Calculated properties

With r²SCAN+rVV10, we obtain for a loss peak (mostly the N-H stretch of weakly hydrogen-bonded NH bonded to two Si) in the infrared difference spectrum (after less before, reacting groups only, field normal to the surface, 20 cm-1 line width) of the step N-H* + SiCl4 → N-SiCl3* + HCl on β-Si3N4(0001) covered with NH2 (6.0 nm⁻²) and NH (6.0 nm⁻²) (A_cell = 1.5 nm²) (remark: not checked against measurements; the product may have lower forms) a loss of infrared intensity per cell, expressed as that of a single line of equal height of 22 km/mol.

With r²SCAN+rVV10, we obtain for the reaction O-H* + O-GaEt2* → (O)2GaEt* + C2H6 (later ligand exchange; following O-H* + GaEt3 → O-GaEt2* + C2H6; the grafted Ga is bonded to two O of the surface) on amorphous InGaZnO4 surface with an OH density of 6.9 nm⁻² (lateral cell area of 1.16 nm²) (remark: one patch of a glass that a learned potential made) a Bader charge of the reacting O atom at the transition state of -1.27 e, a Bader charge of the reacting H atom at the transition state of 0.38 e, a Bader charge of the reacting Ga atom at the transition state of 1.60 e and a Bader charge of the reacting C atom at the transition state of -0.40 e.

Calculations on the gas-phase reaction CH3CH2N(CH3)CH3 → CH3CH2NCH3 + CH3 with optB88-vdW//PBE0-D3(BJ) (remark: not checked against measurements) yield a ΔH_rxn at 298 K of 308.7 kJ/mol.

Calculations on an O atom (bonded to 3 In and 1 Zn; 3.94 Å from the defect) at interstitial H (charge -1; as H on metal; nearest metals In at 1.9 Å, In at 1.9 Å, In at 3.1 Å, In at 3.3 Å and Zn at 3.4 Å) in a-In-Zn-O (cation ratio In:Zn = 5:1) with DFT-r2SCAN (remark: such values missed their lab check; a learned potential made the glass; usually not the lowest form at this charge) yield an electric quadrupole coupling constant C_Q of the O-17 nucleus of 1.92 MHz and a quadrupole asymmetry parameter η of 0.66.

With r²SCAN on HSE06 geometries, we obtain for N on O's site next to Zn on Ga's site in β-Ga2O3 in C2/m (charge +3, spin 1/2, on the Ga site with 4 O at a mean 1.84 Å and the O site with 3 Ga at a mean 1.91 Å, about Cs symmetry) a N↑ − N↓ summed over all Ga atoms of 0.03 electrons, a N↑ − N↓ summed over all N atoms of 0.64 electrons, a N↑ − N↓ summed over all O atoms of 0.31 electrons and a N↑ − N↓ summed over all Zn atoms of 0.02 electrons.

With PBEsol on HSE06 geometries, we obtain for the point defect Re_{Al} in AlN (charge -1, spin 5/2, about C3v symmetry, nucleus: N with 3 Al at 1.85 Å and 1 Re at 2.09 Å, 2.09 Å from the atom with the most spin) a ¹⁴N Fermi contact hyperfine constant of -0.59 MHz, an axial part b of the ¹⁴N hyperfine interaction (A∥ = a_iso + 2b) of -0.50 MHz, a C_Q(¹⁴N) of 0.86 MHz and a spin-up minus spin-down electron count in the atom's Voronoi cell of 0.221 electrons.

With PBEsol at r²SCAN's lattice, we obtain for the (Ta_{Hf} + N_{O}) complex in ordered Hf0.5Zr0.5O2 in Pc, monoclinic (polar o-phase, alternating Hf/Zr (001) layers, q = +2, 3-coordinate O site, defect point group C1) a N-O bond distance at the defect site of 1.517 Å.

Calculations on an O atom (bonded to 2 In and 2 Zn; 3.80 Å from the defect) at interstitial H (charge +1; as a hydroxyl; nearest metals Zn at 2.4 Å, Zn at 2.4 Å, In at 2.5 Å, In at 2.6 Å and In at 2.7 Å) in amorphous InGaZnO_x (In/Ga/Zn molar ratio 2/1/3) with DFT-r2SCAN (remark: such values missed their lab check; a learned potential made the glass) yield an electric quadrupole coupling constant C_Q of the O-17 nucleus of 2.10 MHz and a quadrupole asymmetry parameter η of 0.39.

With r²SCAN molecular dynamics, we obtain for the recoil ejection of HfF from the surface of reconstructed m-HfO2(001) (initially bare) with 11.4 per nm² of O→2 F substitutions (outward-normal kick to the whole HfF group incl. shared ligands, 3 Hf-O, 3 Hf-F and 1 F-Hf bonds to the surface, Hf 1.41 Å below the highest atom, 1.06 nm² cell, 0 K, one trajectory, 22.13 eV recoil, departing fragment = kicked atoms plus ligands that stayed on them, minus any that broke away) (remark: may be off, as the trajectory didn't conserve energy well) a drag-back force on the escaping fragment at 313.66 fs of 2.08 eV/Å and a drag-back force on the escaping fragment at 351 fs of 0.63 eV/Å.

With rev-vdW-DF2, we obtain for the band of the Hf-Cl stretch of Cl bonded to Hf (mixed with the La-O stretch of O bonded to Hf and two La; one mode per cell) at the reacting site after the step HfCl4 → HfCl3* + Cl* on bare La2O3(0001) in its hexagonal phase (A_cell = 1.2 nm²) (remark: other bonds also changed, which the equation doesn't show; the product may have lower forms) a bond length averaged over the stretching bonds of 2.382 Å.

Calculations on a Ga atom (bonded to 4 O; to 5 O without the defect; 1.95 Å from the defect) at an O vacancy (charge +2; the missing O was bonded to 2 Ga and 1 Zn; nearest metals Ga at 1.9 Å, Zn at 2.0 Å, Ga at 2.7 Å, Ga at 3.3 Å and Zn at 3.4 Å) in a-Ga-Zn-O (cation ratio Ga:Zn = 1:1) with HSE06 on r²SCAN geometries (remark: such values missed their lab check; a learned potential made the glass) yield a nuclear quadrupole coupling constant C_Q of ⁷¹Ga of -23.0 MHz.

With DFT-r2SCAN, we obtain for the (H_{i} + N_{P}) complex in InP (charge 0, C3v symmetry, local vibrational mode: the 4th highest of 4) (remark: may lie within the host's longitudinal optical band) a harmonic frequency shift on replacing the defect's hydrogen with deuterium of -5.8 cm⁻¹, a H/D wavenumber ratio in the harmonic approximation on deuteration of the defect of 1.016 and a harmonic ¹⁴N → ¹⁵N isotope shift for the defect N atom of -5.8 cm⁻¹.

With rev-vdW-DF2, we obtain for the reaction Ru(MeCp)2* → Ru(MeCp)* + (MeCp)* on Ru(0001) precovered with 7.5 NH per nm² (1.59 nm² cell) (remark: this method missed its lab check on clean surfaces' barriers; the layer has a lower arrangement that the search missed; the clean surface was searched harder than the layer; DFT didn't follow the whole path; it binds differently on the clean surface; the clean surface's value is doubtful) a change in transition-state energy from the clean surface, with both energies relative to the gas of 1.10 eV.

Calculations on clean adatom/rest-atom reconstructed Si(111)-(2×2) after uptake of 5.9 HBr/nm² (A = 1.53 nm² per surface cell) with r²SCAN+rVV10 (remark: a rebuilt layer, which a real surface needn't reach) yield a mean Bader charge before modification of surface Si bonded to 1 H of the added atoms of 0.03 e, a ⟨q_Bader⟩ after modification, surface Si coordinated by 1 added H of 0.76 e, a mean interatomic distance, prior to modification, along the Si–Si back bonds that stay intact, for surface Si binding 1 added H of 2.383 Å and an average length of the unbroken Si–Si back bonds after surface modification, for surface Si atoms with 1 added H attached of 2.345 Å.

With DFT-r2SCAN, we obtain for an O atom (bonded to 1 In and 2 Ga; 2.70 Å from the defect) at an O vacancy holding one H (charge +1; as H on metal; the missing O was bonded to 2 In and 2 Ga; nearest metals Ga at 1.9 Å, Ga at 2.4 Å, In at 2.4 Å, In at 2.8 Å and In at 3.4 Å) in amorphous InGaZnO_x (In/Ga/Zn molar ratio 2/3/1) (remark: not checked against measurements; a learned potential made the glass; without the cell's charged background, about 0.2 eV higher per unit of positive charge; with the core hole its sign may differ) an initial-state contribution to the O 1s binding energy shift from the average over O atoms in the defect-free film of 0.06 eV and an O 1s binding energy shift in the initial-state approximation, relative to the same atom without the defect of 0.16 eV.

Calculations on the etch step *ZrF + HF(g) → *ZrF-F + H (on 1 O), where F is shared with Zr (HF splitting its H-F bond; once the site has reacted with 1 HF) on clean (001) face of ZrO2 in the monoclinic phase (1.07 nm² slab model) with r²SCAN+rVV10 (remark: the surface is metastable, as it has a lower form) yield an equilibrium length of the product's new Zr-F bond of 2.16 Å.